[HSE] zirconium(IV) nitride (R-3m, #166): calculated band gap = 1.9 eV; vs experiment: Zr3N4 (cubic (c-Zr3N4), I-43d): band gap 1.6 eV
[HSE] Ba2SeH2 (I4/mmm, #139), -0.5% biaxial strain in the (100) plane: calculated minimum direct band gap = 2.961 eV, strain energy = 0.313 meV/atom, ⟨σ∥⟩ (tension positive) = -0.421 GPa